DFT results

interstitial oxygen in amorphous InGaZnO₄ quenched at 3 K/ps, at a site where it rests at charge 0 as a peroxide ion, with O bonded to Ga at 1.89 Å, Zn at 2.01 Å, Ga at 2.27 Å, and O bonded to Ga at 1.96 Å, Zn at 2.26 Å / HSE06 (relaxed in HSE06) (remark: a learned potential made the glass; not checked against measurements, and a related check on crystals missed; one site in one model) / effective correlation energy U 0.06 eV